First-principles data

We ran r²SCAN+rVV10 on the etch step (*N)2(*NH)Ti(NH2) + HCl(g) → (*N)2(*NH)TiCl + NH3(g) (HCl replacing NH2; Ti in place of the reacting Si atom) on NH2/NH-terminated β-Si3N4(0001) (6.0 NH2/nm², 6.0 NH/nm²) (1.50 nm² cell) (remark: not checked against measurements) and found that its ΣE(isolated products) − ΣE(isolated reactants) is -1.35 eV, its ΔE (separated reactants → adsorbed products) is -1.52 eV and its desorption energy of the gas-phase product is 0.17 eV.
When HCOOH(a) → HCOO(a) + H(a) on Ru(10-15) precovered with 0.6 p-cymene/nm² (1.69 nm² cell, cymene: p-cymene) is calculated with RPBE//rev-vdW-DF2 (remark: not checked against measurements; an adsorbed state may be short-lived; the search may have missed a lower arrangement of the layer), the reaction energy relative to isolated adsorbed species, without coadsorbate interactions is -1.31 eV.
We ran optB88-vdW//rev-vdW-DF2 on splitting of chemisorbed MoBr3 into adsorbed MoBr2 and a bromine adatom on Si-terminated Mo5Si3(110) (remark: this method puts whole depositions too far uphill) and found that its reaction energy relative to isolated adsorbed species, without coadsorbate interactions is -0.33 eV.
We ran HSE06-D3(BJ)//r²SCAN+rVV10 on the reaction O-GeCl3* + Sb(SiMe3)3 → O-GeCl2(Sb(SiMe3)2)* + SiMe3Cl (ligand swap with a co-reactant; following O-H* + GeCl4 → O-GeCl3* + HCl; the grafted Ge is bonded to one O of the surface) on α-cristobalite SiO2(101) with 4.9 Q3 silanols (single Si-OH) per nm² (1.63 nm² cell) (remark: not checked against measurements) and found that its energy change on going from the separated reactants to the separated products is -1.39 eV, its best-site reaction energy including product desorption, from separated reactants to separated products (best of the sites found) is -1.73 eV, its ΔE_rxn from the separated reactants to the adsorbed products, prior to desorption is -2.14 eV and its desorption energy of the gaseous product is 0.75 eV.
When the etch step (*Ge)(*Si)(*SiF)SiF + F2(g) → (*Si)(*SiF)SiF2 + *GeF (F2 breaking the Si-Ge back bond; Ge in place of one of the site's Si neighbours) on F-terminated Si(100)-(2×1) (one F per dimer atom) (1.18 nm² cell) is calculated with RPBE//r²SCAN+rVV10 (remark: not checked against measurements), the E(product) − E(separated reactants) is -5.47 eV.
When the etch step (*Ge)GeCl3 → *GeCl + GeCl2(g) (GeCl2 leaving; once the site has reacted with 2 HCl) on H-terminated Ge(100)-(2×1) (one H per dimer atom) (1.28 nm² cell) is calculated with HSE06-D3(BJ)//r²SCAN+rVV10 with a ωB97M-V cluster correction (remark: r2SCAN+rVV10 missed its lab check on desorption; may include the relief of strain in an etched pit), the reaction energy to separated products is 1.09 eV and the desorption energy of the gas-phase product is 0.58 eV.
We ran r²SCAN+rVV10 on the etch step (*Ge)(*Si)GeH2 + H(g) → (*Ge)GeH3 + *Si• (H• breaking the Ge-Si back bond, from the Ge side; once the site has reacted with 1 H2) on H-terminated Si0.5Ge0.5(100)-(2×1) with one H per dimer atom (at a site with one Ge that starts bonded to H at 1.53, H at 1.54, Si at 2.39 and Ge at 2.43 Å, whose 2.39 Å bond breaks, 1.22 nm² cell) (remark: not checked against measurements; one random arrangement of the alloy) and found that its E(product) − E(separated reactants) is -0.94 eV.
When the etch step ClF3(g) → ClF2 (on 3 La) + F (on 3 La), with the surface's La-O, La-O, La-O and O-O formed, and La-O parted (ClF3 breaking its Cl-F bond) on h-La2O3(0001), bare (1.20 nm² cell) is calculated with rev-vdW-DF2//r²SCAN+rVV10 (remark: not checked against measurements; other bonds change too), the E(product) − E(separated reactants) is -4.11 eV.
When formation of cyclo[CH2CH2CH2CH2CH2CH2CH2CH]* and H* from cyclo[CH2CH2CH2CH2CH2CH2CH2CH2]* on the Rh(100) facet is calculated with optB88-vdW//rev-vdW-DF2 (remark: not checked against measurements), the reaction energy relative to isolated adsorbed species, without coadsorbate interactions is 0.07 eV.
When the surface reaction NH* + O* → OH* + N* on the Si/Ti-terminated Ti5Si3(0001) surface is calculated with optB88-vdW//rev-vdW-DF2 (remark: not checked against measurements; the program warned about an electronic state; an adsorbed atom has sunk below the surface), the reaction energy relative to isolated adsorbed species, without coadsorbate interactions is -0.30 eV.
When the reaction As-As + H2 → As-H + H-As of one molecule with one As-As bond in amorphous As2Se3 network (at one 2.54 Å bond picked as typical, with the attacked As bonded to 2 Se and 1 As, and the leaving As to 2 Se and 1 As at angles of 86° and 96° to the bond) is calculated with r²SCAN+rVV10 (remark: this method missed its lab check on reaction energies; a learned potential made the glass), the product-state energy with the free molecule plus empty glass as the zero of energy (negative = more stable) is 0.39 eV.
When the reaction B-O + H2S → B-SH + H-O of one molecule with one B-O bond in amorphous Si28B6P4O75 (BPSG, 3 B : 2 P : 14 Si) (lowest found in a search over such bonds) is calculated with rev-vdW-DF2 on r²SCAN+rVV10 geometries (remark: the same calculation in r2SCAN+rVV10 missed its lab check on reaction energies; the glass is a bond-switching model), the product-state energy with the free molecule plus empty glass as the zero of energy (negative = more stable) is -0.03 eV.
When the elementary step AlH(CH3)Cl* → Al(CH3)Cl* + H* on the Al/Cu-terminated θ-CuAl2(101) surface is calculated with r²SCAN+rVV10//rev-vdW-DF2 (remark: this method puts whole depositions too far uphill), the reaction energy relative to isolated adsorbed species, without coadsorbate interactions is -0.27 eV.
We ran optB88-vdW//rev-vdW-DF2 on the reaction HMe-amd* → Me-amd* + H* on Ni/Si-terminated NiSi(010) (axes b < a < c) (HMe-amd: N,N'-dimethylacetamidine, Me-amd: N,N'-dimethylacetamidinate) (remark: not checked against measurements) and found that its reaction energy relative to isolated adsorbed species, without coadsorbate interactions is -0.51 eV.
We ran RPBE//rev-vdW-DF2 on the reaction O2* → 2 O* on Ir(211) precovered with 1.6 (MeCp) per nm² (1.82 nm² cell) (remark: not checked against measurements; an adsorbed state may be short-lived) and found that its reaction energy relative to isolated adsorbed species, without coadsorbate interactions is -2.54 eV.
We ran rev-vdW-DF2 on splitting of chemisorbed CH3N(CH2)CH3 into adsorbed CH3N(CH2)CH2 and a hydrogen adatom on Al-terminated NiAl(100) (remark: not checked against measurements) and found that its reaction energy relative to isolated adsorbed species, without coadsorbate interactions is -0.65 eV.
When the etch step *Ga + *SbH2 + HF(g) → *Ga-F + SbH3(g) (HF turning SbH2 into SbH3; once the site has reacted with 2 HF) on bare GaSb(110) (1.58 nm² cell) is calculated with HSE06-D3(BJ)//r²SCAN+rVV10 (remark: not checked against measurements; other bonds change too; the reference surface relaxed to a lower form), the energy of the separated products relative to the separated reactants, at the most favourable site found is 0.56 eV.
We ran RPBE//rev-vdW-DF2 on the AlH3I* → AlH3* + I* step on the (001) face of Al/Cu-terminated η2-CuAl, indexed with b < c < a (remark: this method puts whole depositions too far uphill) and found that its reaction energy relative to isolated adsorbed species, without coadsorbate interactions is 0.12 eV.
When the etch step (*N)2(*NH)GaBr → the surface without it + GaBr(g) (GaBr leaving; once the site has reacted with 1 HBr) on clean GaN(10-10) surface (0.99 nm² cell) is calculated with HSE06-D3(BJ)//r²SCAN+rVV10 (remark: not checked against measurements; it's only for a move to another site), the reaction energy, products adsorbed (before desorption) is 3.65 eV.
When Al(CH3)3* → Al(CH3)2* + CH3* on Ta-precovered, Al-terminated Al3Ta(110) (17.9 Ta/nm²) (1.4 nm² cell) is calculated with optB88-vdW//rev-vdW-DF2 (remark: this method puts whole depositions too far uphill; an adsorbed state may be short-lived; it may split as it lands), the reaction energy relative to isolated adsorbed species, without coadsorbate interactions is -0.77 eV.
When formation of cyclo[C(CH3)N(CH3)SiN(CH3)]* and H* from cyclo[C(CH3)N(CH3)SiHN(CH3)]* on the Ni(111) facet is calculated with rev-vdW-DF2 (remark: not checked against measurements), the reaction energy relative to isolated adsorbed species, without coadsorbate interactions is -0.50 eV.
When the reaction GaCl3(g) → GaCl2* + Cl* (dissociative adsorption; GaCl2 goes to the Sb atom and Cl to the Al atom) at two bonded surface atoms (bare Al and bare Sb) on clean AlSb(110) (1.61 nm² cell) is calculated with ωB97M-V//r²SCAN+rVV10 (remark: not checked against measurements; other bonds change too), the energy of the product relative to the separated reactants is -2.15 eV.
When the surface reaction CoCl2* + H* ⟶ CoCl* + HCl* over Si-terminated CoSi2(111) with 10.8 nm⁻² of preadsorbed H (1.12 nm² cell) is calculated with RPBE//rev-vdW-DF2 (remark: this method puts whole depositions too far uphill), the reaction energy relative to isolated adsorbed species, without coadsorbate interactions is 0.69 eV.
When splitting of chemisorbed AlCl2I into adsorbed AlCl2 and an iodine adatom on Al-terminated Ni2Al3(10-11) is calculated with r²SCAN+rVV10//rev-vdW-DF2 (remark: this method puts whole depositions too far uphill), the reaction energy relative to isolated adsorbed species, without coadsorbate interactions is 0.06 eV.